DFT results

Compound; Symmetry; Case; Method; Average DOS within approximately ±0.4 eV of the Fermi level [states/eV per atom]
TiCoPtAl; No. 119; Nb atom occupying a Ti lattice site (NbTi), 1 in 8; GGA-PBEsol; 0.685
Hf9Zr3N5F; No. 2; close pair; HISS; 0.335